We ran r2SCAN+D3(BJ) on MoNbS<sub>2</sub>Se<sub>2</sub> (space group P-6m2) and found that its formation energy from the elements is -1.02 eV atom⁻¹.
We ran MACE-MPA-0 (machine-learned potential) on NbMo<sub>4</sub>Pt<sub>2</sub>Al (space group P-4m2) and found that its formation energy from the elements is -0.25 eV atom⁻¹.